Computed values

formula, space group, method, result, experiment
tetragonal EuSm2Se4, "I-42d, no. 122", PBE+U, lattice parameter a 8.976 Å; c-axis lattice parameter 8.948 Å, -
zinc-blende SnC, F-43m, DFT (PBEsol), lattice parameter a 5.032 Å; crystal density 6.813 g/cm^3; mean nearest-neighbor separation 2.179 Å; minimum first-shell coordination distance d_min of C 2.179 Å; maximum first-shell bond length around carbon 2.179 Å, -
SiGe3, P-4m2, DFT-LDA, E_form 0.01 eV/atom, -
zinc-blende InP, F-43m, PBE0@PBE, calculated E_gap 1.98 eV, band gap 1.35 eV (300 K)